According to DFT (PBEsol), AlFe<sub>2</sub>Mn (space group I4/mmm) (-0.75% biaxial strain in the (100) plane) has a total magnetic moment per atom of 0.0 μB/atom. In experiments on unstrained AlFe2Mn (L2_1, Fm-3m), the saturation moment per atom is 0.395 μB.